1. ordered In$_{0.5}$Al$_{0.5}$P (space group P$\bar{4}$m2), point defect Cu$_{Al}$: hybrid DFT (HSE06) (remark: not converged with the cell's size; less sure for a partly filled d or f shell; this method missed its lab check) (-/0) level relative to the valence band maximum 0.34 eV, (-/0) level's depth below the conduction band minimum 1.92 eV
2. 3C-SiC (space group F-43m), Cu on Si's site, charge -1, 2 unpaired electrons: DFT (r2SCAN) (remark: rough, as its electronic state depends on the k-points) Cu displacement from the ideal lattice site 0.05 Å
3. bare anatase TiO2(101), N atom (bonded to N, and to Ti of the surface) of intact adsorbed N2O, coverage 0.86 per nm²: PBEsol ΔSCF on r²SCAN+rVV10 geometries (remark: less sure, as electrons probably drifted into a level that the hole pulls down) N 1s BE (vs. E$_{vac}$ of the adsorbate-free surface, one-point calibration to experiment) 407.26 eV
4. NH$_{2}$/NH-terminated β-Si$_{3}$N$_{4}$(0001) (6.0 NH$_{2}$ nm⁻², 6.0 NH nm⁻²), band of the C-O stretch of CO bonded to Ru (the higher in wavenumber of 2 such; one mode per cell) at the reacting site after the step Ru(dmbd)(CO)3 → Ru(dmbd)(CO)2* + CO (dmbd = 2,3-dimethylbutadiene), 1.5 nm² cell: rev-vdW-DF2 (remark: the product may have lower forms) mean bond distance of the stretching bonds 1.169 Å
5. the reaction Ir(cod)(Cp)* → Ir(cyclo[CCHCHCHCH])(cod)* + H* on Ir(211), cod: 1,5-cyclooctadiene: harmonic transition-state theory on r²SCAN+rVV10//rev-vdW-DF2 (remark: the same calculation in rev-vdW-DF2 missed its lab check on barriers; an adsorbate's ring lies on the surface, and has nearly left its metal; the barrier may be far too high, as the path may not begin at the reactant's lowest pose; DFT didn't follow the whole path) decadic logarithm of the forward rate coefficient in s⁻¹ at 200 °C 1.7, decadic logarithm of the forward rate coefficient in s⁻¹ at 300 °C 3.5, decadic logarithm of the forward rate coefficient in s⁻¹ at 400 °C 4.9, log10 of the reverse rate constant in s⁻¹ at 300 °C, per site at unit coverages -12.8
6. Al vacancy near the interface of pseudomorphic Al$_{0.5}$Ga$_{0.5}$N on GaN(0001), 1.0 Å into the Al0.5Ga0.5N from interface 2, the N face, (000-1), of GaN against Al0.5Ga0.5N, at a site bonded to 4 N: hybrid DFT (HSE06) (remark: one site in one model; a broken-symmetry spin state) net spin moment, q = +1 0.00 μ_B, minimum nitrogen–nitrogen separation across the vacancy in the +1 charge state 3.56 Å, Hirshfeld spin population of the most spin-polarized atom, N, charge state +1 0.76 μ_B
7. amorphous In-Ga oxide (In:Ga = 1:5), O atom (bonded to 1 In and 2 Ga; 2.56 Å from the defect) at an O vacancy (charge +2; the missing O was bonded to 3 Ga; nearest metals Ga at 2.1 Å, Ga at 2.3 Å, Ga at 2.7 Å, Ga at 2.7 Å and Ga at 3.8 Å): HSE06 on r²SCAN geometries (remark: such values missed their lab check; a learned potential made the glass) C_Q (e²qQ/h) of ¹⁷O 5.77 MHz
8. beta-Ga$_{2}$O$_{3}$ (space group C2/m), point defect Sb$_{Ga}$, charge +1, spin 1/2, on the Ga site with 6 O at a mean 2.00 Å, about Cs symmetry, nucleus: Ga with 4 O at 1.82 to 1.89 Å, 3.51 Å from the atom with the most spin, mean of 3 alike: DD-PBE0 on HSE06 geometries (remark: this charge is never the stable one) ⁶⁹Ga nuclear quadrupole coupling eQV_zz/h 21.1 MHz, local spin population from Voronoi analysis 0.004 electrons